Calculated properties

cubic Na3SbO3 (space group I-43m), substitutional Cl impurity at the O site (ClO) | r2SCAN with HSE06 band edges | ZPL of the conduction-band-to-defect transition (initial charge state +1) 2.21 eV | relaxation energy E_rel (electron capture, initial charge +1) 0.81 eV | average phonon energy ⟨ħω⟩ for electron trapping at a defect of charge +1 42 meV | lower bound on the Huang–Rhys factor S for electron capture in charge state +1 19.6 | classical NMP barrier (e⁻ capture, initial charge state +1) 0.60 eV | Eem (radiative e⁻ capture, initial charge +1) 1.39 eV
tetragonal In2SnSe(1 1 0) (space group I-42d), In2SnSe-terminated, with In2SnSe beneath | r2SCAN+rVV10 | γ_surf 0.5 J/m2
tetragonal Zr5Ge4(0 0 1) (space group P41212), terminated by half a plane of Zr, with Zr and Ge beneath | DFT (r2SCAN) | electron work function 3.6 eV
perovskite CuSeO3 (space group Pnma), neutral Se vacancy, Se-rich | DFT (r2SCAN) | formation energy before relaxation 7.57 eV | ΔM_net 0.0 Bohr magnetons